DFT results

Hf2ZrTaO8 in Amm2, no. 38, -4.5% [010] uniaxial strain
functional: PBEsol
distance from zirconium to the furthest atom in its first coordination sphere: 2.389 Å
avg. transverse strain ε_T: 1.731 %

ZrTiSi2 in Pmn21
functional: PBE
distance from zirconium to the furthest atom in its first coordination sphere: 2.949 Å

Cr3Hf2ZrN6 in Amm2, no. 38, P = 4 GPa
functional: PBEsol
distance from zirconium to the furthest atom in its first coordination sphere: 2.307 Å
relative volume variation: -1.497 %

Zr2VRu3Si3 in Amm2, -4.5% uniaxial strain along [100]
functional: PBEsol
distance from zirconium to the furthest atom in its first coordination sphere: 2.954 Å
avg. transverse strain ε_T: 1.678 %

Hf2ZrTiN4 in P2/m, +1% biaxial strain in the (100) plane
functional: PBEsol
distance from zirconium to the furthest atom in its first coordination sphere: 2.260 Å
strain component in the direction normal to (100): -0.799 %

ordered Hf0.25Zr0.25Ti0.5N in Cmmm, no. 65
functional: r²SCAN
distance from zirconium to the furthest atom in its first coordination sphere: 2.238 Å

ZrTaSiGe in Pmm2
functional: PBEsol
distance from zirconium to the furthest atom in its first coordination sphere: 3.181 Å

monoclinic ZrO2, -1% [001] uniaxial strain
functional: LDA
distance from zirconium to the furthest atom in its first coordination sphere: 2.213 Å
avg. transverse strain ε_T: 0.177 %

ordered Zr0.25Ti0.75O2 in Cmmm, no. 65, (010)-plane biaxial strain: -1.6%
functional: PBE
distance from zirconium to the furthest atom in its first coordination sphere: 2.105 Å
strain component in the direction normal to (010): 0.527 %

ordered Hf0.25Zr0.5Ti0.25O2 in C222, no. 21
functional: PBEsol
distance from zirconium to the furthest atom in its first coordination sphere: 2.164 Å

Zr3MoN4 in Cmmm, at 6 GPa
functional: PBEsol
distance from zirconium to the furthest atom in its first coordination sphere: 2.228 Å
relative volume variation: -1.996 %

HfZrN in Cmmm, no. 65
functional: PBEsol
distance from zirconium to the furthest atom in its first coordination sphere: 2.250 Å

ordered Hf0.25Zr0.5Ti0.25Se2 in P2/m, no. 10, (100)-plane biaxial strain: -0.5%
functional: r²SCAN+D3(BJ)
distance from zirconium to the furthest atom in its first coordination sphere: 2.692 Å
strain component in the direction normal to (100): 0.214 %

ordered Zr0.5Ti4.5Ge3 in Amm2, no. 38
functional: PBEsol
distance from zirconium to the furthest atom in its first coordination sphere: 3.230 Å

BaPbZr2O6 in Cm, no. 8, (100)-plane biaxial strain: -0.75%
functional: PBEsol
distance from zirconium to the furthest atom in its first coordination sphere: 2.155 Å
strain component in the direction normal to (100): 0.652 %

HfZrNi2Al2 in Amm2, -2% biaxial strain in the (001) plane
functional: PBEsol
distance from zirconium to the furthest atom in its first coordination sphere: 2.983 Å
strain component in the direction normal to (001): 1.703 %

ordered PbZr0.5Hf0.5O3 in Pmm2, no. 25, (001)-plane biaxial strain: -1%
functional: r²SCAN
distance from zirconium to the furthest atom in its first coordination sphere: 2.300 Å
strain component in the direction normal to (001): 1.134 %

BaZrFe4P4 in C2/m, -0.8% biaxial strain in the (100) plane
functional: PBE
distance from zirconium to the furthest atom in its first coordination sphere: 3.192 Å
strain component in the direction normal to (100): 2.519 %

ordered Co2Hf0.5Zr0.5Si2 in Cmmm, no. 65, +3% [010] uniaxial strain
functional: PBE
distance from zirconium to the furthest atom in its first coordination sphere: 3.098 Å
avg. transverse strain ε_T: -0.782 %

Hf3ZrS6Se2 in Pm, +1.5% biaxial strain in the (001) plane
functional: PBE+D3(BJ)
distance from zirconium to the furthest atom in its first coordination sphere: 2.696 Å
strain component in the direction normal to (001): -0.622 %

PbZrO3 in Amm2, -1.2% biaxial strain in the (001) plane
functional: PBE
distance from zirconium to the furthest atom in its first coordination sphere: 2.251 Å
strain component in the direction normal to (001): 1.142 %

ZrSnGe4Si2O16 in Cm, no. 8, -0.8% [001] uniaxial strain
functional: r²SCAN
distance from zirconium to the furthest atom in its first coordination sphere: 2.106 Å
avg. transverse strain ε_T: 0.226 %